Calculations on a dilute Fe solute in W8Cr (I4/mmm) with r2SCAN meta-GGA yield a heat of solution of Fe of 0.24 eV, a heat of solution of Fe at saturation of 0.24 eV and a change of volume by one atom of Fe of 0.5 Å³.